r2SCAN+rVV10 predicts that a surface Al atom (bonded to 5 O, and to P of the adsorbate; 2.0 Å below the adsorbate-free surface's top heavy atom) beside intact adsorbed PH3 on amorphous Al₂O₃ with 7.2 OH groups/nm² (θ = 0.90 nm⁻²) (remark: one small patch, and a learned potential made the glass; the surface is metastable, as it has a lower form) has a shortest Al-O bond distance of 1.82 Å, a longest Al–O bond length of 2.00 Å and an interatomic distance of the Al-P bond (substrate to adsorbate) of 2.64 Å.